With r²SCAN, we obtain for an O atom (bonded to 1 In and 2 Ga; 2.76 Å from the defect) (the higher in coupling of 2 such) at an O vacancy holding one H (charge +1; as H on metal; the missing O was bonded to 2 In, 1 Ga and 1 Zn; nearest metals Ga at 1.7 Å, Zn at 2.0 Å, In at 2.6 Å, In at 2.9 Å and Ga at 3.2 Å) in low-density amorphous structure of InGaZnO4 at 5.53 grams per cubic centimetre (remark: such values missed their lab check; a learned potential made the glass) a quadrupole coupling C_Q of ¹⁷O of 6.12 MHz and a field-gradient asymmetry η of 0.41.